{"compound": "adsorbate-free Cu(110)", "system": "reaction Ti(NMe2)4 → Ti(NMe2)3* + NMe2* (dissociative adsorption), periodic surface cell, 1.08 nm²", "method": "r2SCAN+rVV10", "remark": "a structure isn't fully relaxed; crowded by its periodic images", "d(Ti–N) at the TS (bond cleaved) [Å]": 2.80, "lower bound on ν‡ (imaginary mode, absolute value) [cm-1]": 141}